Computed values

monoclinic MgCd2Zn3O6 [Cm], under biaxial strain of +3.6% in the (100) plane, other dimensions fixed by PBEsol (remark: doubtful: two programs disagree under PBEsol) → strain energy per atom 25.48 meV per atom